DFT results

When SrBi2O4 (I4/mmm) is calculated with r2SCAN, the calculated minimum vertical gap between the valence and conduction bands is 1.32 eV. We ran r2SCAN on UNa8O6 (No. 148) (remark: the magnetic order is undecided) and found that its maximum local magnetic moment is 1.69 Bohr magnetons, its magnetisation μ_0M is 0.11 T and its lowest energy among non-FM spin configurations, referenced to FM is 0.0 meV per magnetic atom. When Zr2PbO6 (No. 14) is calculated with r2SCAN, the decomposition energy ΔE_d (compound minus competing phases) is 26 meV per atom. When Nb12CsC8Se8(0001) (No. 164) is calculated with r2SCAN, the E_surf is 0.2 J m⁻². We ran G0W0 with spin-orbit coupling on Cd2Cs2O3 (No. 11) and found that its calculated band gap is 2.6 eV. We ran r2SCAN on Ni6Ge2Si (P-62m) and found that its net spin moment is 0.0 μB per atom. We ran HSEsol on RhCs20As3S16F8 (No. 38) and found that its heat of formation is -1.5 eV per atom. When Ga5Al6SbAs10 (Imm2) is calculated with HSE06, the calculated band gap is 1.3 eV.